Lu3S4 (space group Cmmm)
functional: r2SCAN
mass density: 7.01 g/cm³
decomposition energy (negative if stable): 7 meV per atom
atomization energy per atom: 5.82 eV per atom
N(EF): 0.21 per eV per atom

Au3Cd7 (space group #12), non-spin-polarized
functional: r2SCAN
mass density: 11.49 g/cm³
atomization energy per atom: 1.91 eV per atom
N(EF): 0.305 per eV per atom

BaPd2S4 (space group #11)
functional: r2SCAN+rVV10
mass density: 5.16 g/cm³
decomposition energy (negative if stable): -19 meV per atom
atomization energy per atom: 4.36 eV per atom

HfIrGe (space group #62)
functional: r2SCAN
mass density: 14.93 g/cm³
decomposition energy (negative if stable): -79 meV per atom
atomization energy per atom: 6.68 eV per atom
N(EF): 0.58 per eV per atom

AlGe (space group #216)
functional: r2SCAN
mass density: 3.43 g/cm³
decomposition energy (negative if stable): 266 meV per atom
atomization energy per atom: 3.47 eV per atom
N(EF): 0.64 per eV per atom

ordered Mg0.25Hg0.25Cd0.5S (space group #121)
functional: r2SCAN
mass density: 4.84 g/cm³
decomposition energy (negative if stable): 20 meV per atom
atomization energy per atom: 2.88 eV per atom

Ca(OH)2 (space group #164)
functional: optB86b-vdW
mass density: 2.31 g/cm³
decomposition energy (negative if stable): -38 meV per atom
lab value: density 2.2415 g/cm³ (portlandite (CdI2 type), 299 K, X-ray density)

Cu2MgSnS4 (space group I-42m)
functional: r2SCAN+rVV10
mass density: 4.07 g/cm³
decomposition energy (negative if stable): 29 meV per atom
atomization energy per atom: 3.95 eV per atom

Hf2Ti2N3 (space group #12)
functional: r2SCAN
mass density: 9.79 g/cm³
decomposition energy (negative if stable): 0 meV per atom
atomization energy per atom: 6.98 eV per atom
N(EF): 0.42 per eV per atom

AgCdAlTe3 (space group #8)
functional: r2SCAN
mass density: 5.41 g/cm³
decomposition energy (negative if stable): 20 meV per atom
atomization energy per atom: 2.85 eV per atom

ilmenite-type NiTiO3
functional: r2SCAN
mass density: 5.13 g/cm³
decomposition energy (negative if stable): -7 meV per atom
atomization energy per atom: 6.05 eV per atom
lab value: density 5.08 g/cm³

9R-BaMnO3
functional: r2SCAN+U
mass density: 6.15 g/cm³
decomposition energy (negative if stable): -27 meV per atom
lab value: BaMnO3 (β, hexagonal, P63/mmc): density 6.07 g/cm³ (pycnometry)

Ba3NbO6 (space group #1)
functional: r2SCAN+rVV10
mass density: 5.78 g/cm³
decomposition energy (negative if stable): 96 meV per atom
atomization energy per atom: 5.96 eV per atom

TlMn2S4 (space group #10)
functional: r2SCAN+U
mass density: 4.53 g/cm³
decomposition energy (negative if stable): 112 meV per atom
N(EF): 0.41 per eV per atom

Sr3In (space group #176)
functional: r2SCAN
mass density: 3.63 g/cm³
decomposition energy (negative if stable): 10 meV per atom
atomization energy per atom: 2.28 eV per atom
N(EF): 0.55 per eV per atom

CrZrO4 (space group #15)
functional: r2SCAN+U
mass density: 5.59 g/cm³
decomposition energy (negative if stable): 70 meV per atom